Calculated properties

WV2O6 in P42/mnm, Mn substituting for V, 1 in 8 | HSE06 | electronic density of states near the Fermi level (within about 0.4 eV) 0.044 states/eV per atom | spin polarization near the Fermi level 100 % | total spin moment per cell 18 μB | largest atomic spin magnetic moment 3.817 μB
AuBi2Y in P4/mmm, neutral missing gold atom (VAu), 32 atoms per supercell | PBEsol | electronic density of states near the Fermi level (within about 0.4 eV) 0.475 states/eV per atom